Computed values

formula; space group; method; calculated G0W0+SOC direct band gap [eV]; lowest direct bandgap relative to the fundamental bandgap (one-shot GW with spin-orbit interaction) [eV]
MgTe; F-43m; G₀W₀@r²SCAN (with r²SCAN's spin-orbit coupling added); 3.87; 0.00
Mg2SnSiP4; I-4; G₀W₀@r²SCAN (with r²SCAN's spin-orbit coupling added); 2.54; 0.00
alpha-alumina; -; G₀W₀@r²SCAN; 9.70; 0.00
Ag3Hg2In3Te8; P-4, tetragonal; G₀W₀@r²SCAN (with r²SCAN's spin-orbit coupling added); 0.33; 0.00
Rb3LaF6; P2_1/c, monoclinic; G₀W₀@r²SCAN (with r²SCAN's spin-orbit coupling added); 10.15; 0.00
Mg2Si2SbP3; C2, monoclinic; G₀W₀@r²SCAN (with r²SCAN's spin-orbit coupling added); 1.82; 0.00
In2AlN3; Cmc21; G₀W₀@r²SCAN (with r²SCAN's spin-orbit coupling added); 2.24; 0.00
Sr2Ca2Bi2O; I4/mmm, tetragonal; G₀W₀@r²SCAN (with r²SCAN's spin-orbit coupling added); 1.44; 0.13
Bi2SiO5; Cmc21; G₀W₀@r²SCAN (with r²SCAN's spin-orbit coupling added); 4.22; 0.05
Mg3ZnS4; P-43m, cubic; G₀W₀@r²SCAN (with r²SCAN's spin-orbit coupling added); 4.96; 0.00
InAl2P3; Cc, monoclinic; G₀W₀@r²SCAN (with r²SCAN's spin-orbit coupling added); 2.77; 0.19
Bi2OS2; P4/nmm, tetragonal; G₀W₀@r²SCAN (with r²SCAN's spin-orbit coupling added); 0.74; 0.00
scandium niobate; Cmmm, orthorhombic; G₀W₀@r²SCAN (with r²SCAN's spin-orbit coupling added); 3.91; 0.07
NaNbO(P2O7); P2_1/c, monoclinic; G₀W₀@r²SCAN (with r²SCAN's spin-orbit coupling added); 6.53; 0.00
BiGaTe; Pnma, orthorhombic; G₀W₀@r²SCAN (with r²SCAN's spin-orbit coupling added); 0.63; 0.01
HgZn2Te3; Cc, monoclinic; G₀W₀@r²SCAN (with r²SCAN's spin-orbit coupling added); 1.30; 0.00